DFT results

1. BaMgIn3 in I-4m2, (100) surface, 7.2 Å film: DFT (PBEsol) surface energy 0.8 J m⁻²
2. Pb2Sn2SeTe3 in C2/m, (100) surface, 14.5 Å film: BEEF-vdW (remark: doubtful: it includes the strain energy of another functional's geometry) surface energy 0.3 J m⁻²
3. NbMoN2 in P63/mmc, (11-20) surface, 5.8 Å film: DFT-LDA (remark: doubtful: it includes the strain energy of another functional's geometry) surface energy 3.0 J m⁻²
4. rhombohedral CaLa₂ZrO₆ in R3̄, (101̄0) slab, 5.2 Å thick: HSE06 hybrid DFT surface energy 1.1 J m⁻²
5. NiAs-type ScTe, (112̄0) slab, 10.1 Å thick: r2SCAN meta-GGA surface energy 0.8 J m⁻²
6. rhombohedral Zn₅SSe₃Te in R3m, (112̄0) slab, 8.0 Å thick: HSE06 hybrid DFT surface energy 0.3 J m⁻²
7. In2PAs in Pmn21, (100) surface, 10.6 Å film: HSE06 hybrid DFT (remark: doubtful: the k-mesh, or the interpolation on it, may be too coarse) surface energy 0.6 J m⁻²
8. orthorhombic Hf₃Ti₂C₂N₃ in Imm2, (010) slab, 6.7 Å thick: HSE06 hybrid DFT (remark: doubtful: it includes the strain energy of another functional's geometry) surface energy 1.6 J m⁻²
9. trigonal In₅AlAs₆ in P31m, (101̄0) slab, 6.4 Å thick: PET-OMat-S (machine-learned potential) surface energy 0.4 J m⁻²
10. orthorhombic Au₅Cu in Cmmm, (010) slab, 12.2 Å thick: r2SCAN meta-GGA surface energy 1.0 J m⁻²
11. tetragonal Ti₃CrRu₄ in P4/mmm, (110) slab, 4.3 Å thick: PET-OMat-S (machine-learned potential) surface energy 2.3 J m⁻²
12. Eu5Pd2 in C2/c, (001) surface, 7.6 Å film: DFT (PBEsol) surface energy 0.8 J m⁻²